{"compound": "Gd5Rh3", "space_group": "P63/mcm", "method": "r²SCAN", "Fermi-level density of states [per eV per atom]": 0.59}
{"compound": "TiRhAuZn", "space_group": "P4mm", "method": "r²SCAN", "Fermi-level density of states [per eV per atom]": 0.59}
{"compound": "Y5Sc3", "space_group": "Cmmm", "method": "r²SCAN", "Fermi-level density of states [per eV per atom]": 1.31}
{"compound": "Ti2CoPdCu2Al2", "space_group": "P-4m2", "method": "r²SCAN", "Fermi-level density of states [per eV per atom]": 0.44}
{"compound": "YbNiGa", "space_group": "Pnma", "method": "r²SCAN", "Fermi-level density of states [per eV per atom]": 1.08}
{"compound": "YAuGe", "space_group": "P63mc", "method": "r²SCAN", "Fermi-level density of states [per eV per atom]": 0.13}
{"compound": "LaGe3", "space_group": "R-3m", "method": "r²SCAN", "Fermi-level density of states [per eV per atom]": 0.43}
{"compound": "Sr3TiRuO7", "space_group": "I4mm", "method": "r²SCAN", "Fermi-level density of states [per eV per atom]": 0.11}
{"compound": "NdNiGa4", "space_group": "Cmcm", "method": "r²SCAN", "Fermi-level density of states [per eV per atom]": 0.32}
{"compound": "Sr5Pt2In", "space_group": "I4/mcm", "method": "r²SCAN", "Fermi-level density of states [per eV per atom]": 0.33}
{"compound": "Zn6InGa2", "space_group": "P4/mmm", "method": "r²SCAN", "Fermi-level density of states [per eV per atom]": 0.28}
{"compound": "TiCuIn", "space_group": "Cmcm", "method": "r²SCAN", "Fermi-level density of states [per eV per atom]": 0.47}